amorphous mixed oxide of indium, gallium and zinc in the atomic proportions 1:1:4, Zn atom (bonded to 5 O; 3.31 Å from the defect) at an O vacancy holding one H (charge +1; as H on metal; the missing O was bonded to 1 In, 1 Ga and 2 Zn; nearest metals Ga at 1.9 Å, Zn at 2.0 Å, In at 2.5 Å, Zn at 2.6 Å and Zn at 3.3 Å)
functional: LAK on r2SCAN geometries
remark: such values missed their lab check; a learned potential made the glass
quadrupole coupling C_Q of ⁶⁷Zn: 26.7 MHz

zinc-blende SiGe, oxygen-hydrogen pair (O<sub>i</sub>–H<sub>i</sub>), ordered alloy, q = -1
functional: r²SCAN
remark: such values missed their lab check; one k-point can split like atoms by about 0.3 eV
initial-state Ge 2p binding-energy shift from the perfect crystal (one atom 2.0 Å from the defect's centre): -0.41 eV
initial-state Ge 2p binding-energy shift from the perfect crystal (mean over 2 atoms 2.9 Å from the defect's centre): -0.60 eV
initial-state Ge 2p binding-energy shift from the perfect crystal (one atom 3.2 Å from the defect's centre): -0.81 eV
initial-state Ge 2p binding-energy shift from the perfect crystal (mean over 2 atoms 3.8 Å from the defect's centre): -0.20 eV
initial-state Ge 2p binding-energy shift from the perfect crystal (one atom 4.5 Å from the defect's centre): -0.19 eV